Formula, Space group, System, Functional, Remark, Result
zinc-blende gallium(III) phosphide, "F-43m, #216", "P interstitial, spin magnetic moments of 0 and 1 μB in charge states +1 and 0, respectively, metastable in charge state +1", DD-r2SCAN, "such barriers missed their lab check, and real ones can be far lower", "hole capture barrier Eb (classical, CCD, initial charge state q = 0) 0.05 eV; hole capture barrier from Marcus theory (initial charge state 0) 0.03 eV"
bare β-Si3N4(0001), -, "F atom (bonded to Si of the surface; F-surface Si 1.57 Å) of the adsorbed product of the step WF5* → WF4* + F* (earlier: WF6 dissociates at its bond to F), coverage 0.67 per nm²", r2SCAN+rVV10, "the surface is metastable, as it has a lower form; the product may have lower forms", height z (z = 0 at the top heavy atom of the adsorbate-free surface) 1.0 Å
amorphous-phase Ga2O3, -, "O atom (bonded to 4 Ga; to 3 Ga without the defect; 3.95 Å from the defect) at an O vacancy holding one H (charge +1; as H on metal; the missing O was bonded to 3 Ga; nearest metals Ga at 1.8 Å, Ga at 2.2 Å, Ga at 2.3 Å, Ga at 3.1 Å and Ga at 3.6 Å)", HSE06 on r2SCAN geometries, "such values missed their lab check; a learned potential made the glass; the sign means little, as η is near 1", C_Q(¹⁷O) -2.43 MHz
zirconium orthosilicate, "I41/amd, #141", "oxygen divacancy, charge -3, spin 1/2, about C1 symmetry, nucleus: Zr with 6 O at 2.13 to 2.72 Å and 1 Zr at 3.09 Å, 3.09 Å from the atom with the most spin", PBEsol on HSE06 geometries, "hardly checked against measurements for such a metal; the orbital term is left out, and may be large; the isotropic part lacks core polarization", ⁹¹Zr anisotropic hyperfine coupling constant b (A∥ = a + 2b) -10.5 MHz
interstitial C defect in the near-interface region of an Al2O3/4H-SiC(0001) stack, -, "0.5 Å past interface 2 into amorphous Al2O3 on the 4H-SiC(000-1) C face, bonds to 1 C and 3 Si when charged +2, to 2 Al, 1 C and 1 Si when charged -4", HISS, one site in one model; includes a wider rearrangement of the stack; involves a charge that breaks a bond of the interface's own; not converged with the cell's size; the same calculation in HSE06 missed its lab check, effective Hubbard correlation energy U of the defect at charge -1 -0.89 eV; effective Hubbard correlation energy U of the defect at charge -2 1.80 eV
gaseous TaF5(OH2), -, name: aquapentafluorotantalum, G0W0@ωB97X-D3(BJ)//ωB97X-D3(BJ), not checked against measurements, "EB of occupied level 7 (numbered from the HOMO, degenerate levels grouped) 16.9 eV; EB of occupied level 8 (numbered from the HOMO, degenerate levels grouped) 17.4 eV; EB of occupied level 9 (numbered from the HOMO, degenerate levels grouped) 18.7 eV; EB of occupied level 10 (numbered from the HOMO, degenerate levels grouped) 21.8 eV; EB of occupied level 11 (numbered from the HOMO, degenerate levels grouped) 35.2 eV; EB of occupied level 12 (numbered from the HOMO, degenerate levels grouped) 35.9 eV"
protonolysis reaction Ti(NH2)2F2(g) + NH3(g) → Ti(NH2)3F(g) + HF(g), -, -, PBE0-D3(BJ)//ωB97X-D3(BJ), the same calculation in ωB97M-V missed its lab check on transition metals' reaction enthalpies, enthalpy change of the reaction at 298 K 102.5 kJ/mol
gas-phase dissociative ionization e⁻ + Hf(NMe2)3(O2CH) → Hf(NMe2)3⁺ + O2CH + 2 e⁻, -, -, PBE0-D3(BJ)//ωB97X-D3(BJ), not checked against measurements, thermodynamic threshold (T = 0 K) 10.92 eV
amorphous oxide of Ga and Zn in the atomic ratio 1:5, -, "Zn atom (bonded to 4 O; 3.92 Å from the defect) at an O vacancy holding one H (charge +1; as H on metal; the missing O was bonded to 1 Ga and 3 Zn; nearest metals Zn at 1.9 Å, Ga at 2.0 Å, Zn at 2.0 Å, Zn at 2.4 Å and Zn at 3.1 Å)", LAK on r2SCAN geometries, such values missed their lab check; a learned potential made the glass, ⁶⁷Zn NMR quadrupolar coupling parameter C_Q 14.1 MHz
monoclinic HfO2, P21/c, "C on O's site next to a vacancy of O, on the O site with 4 Hf neighbours at a mean 2.20 Å and the O site with 4 Hf neighbours at a mean 2.20 Å, net spin 1 μB at charge -1 and 0 μB at charge -2, in a metastable form at charge -1", HSE, such energies were too low in their lab check, vertical emission energy for radiative capture of an electron by the defect in charge state -1 0.46 eV; E_abs for electron photoemission to the conduction band from q = -2 (vertical) 2.25 eV
tetragonal perovskite BTO, -, vanadium substituting for Ti, HSE, the perfect host is probably unstable at 0 K, "nearest-neighbour V–O distance, charge state -2 2.10 Å; magnitude of the V displacement from its lattice site for defect charge -2 0.12 Å"
copper dialuminide, "I4/mcm, #140", "C16 structure, uniaxial tension along [001], all other stress components relaxed", r²SCAN, -, transverse strain ε⊥ orthogonal to [100] and the load under an applied tensile strain of 7.5% -2.1 %